* perovskite CaTiO3 with 6 Ba for Ca and 6 Hf for Ti in 8 formula units, one quasi-random cell, stress-free, space group P1: r2SCAN+rVV10 (remark: not checked against measurements) mean bond distance around Ca 2.624 Å, shortest Ca–X bond (X = any bonded atom) 2.458 Å, effective coordination number of Ca 7.8, maximum deviation of calcium from its ideal crystallographic position 0.49 Å, mean bond distance around Ba 2.871 Å, shortest Ba–X bond (X = any bonded atom) 2.678 Å